When a surface Hf atom (bonded to 4 O and 2 F, and to F of the adsorbate; 1.0 Å below the adsorbate-free surface's top heavy atom) beside reacted MoF6 (split into F5Mo (on Hf and O) and F (on Hf)) on surface-fluorinated monoclinic HfO2(001) bearing 7.6 bridging fluorine atoms per square nanometer (coverage 0.95 × 10¹⁴ cm⁻²) is calculated with r²SCAN on r²SCAN+rVV10 geometries (remark: one of several forms of this termination; the surface is metastable, as it has a lower form; other products may be lower), the ground-state QTAIM charge of Hf is 2.69 e and the atoms-in-molecules (AIM) charge on Hf with the core vacancy present and its charge counted is 2.88 e.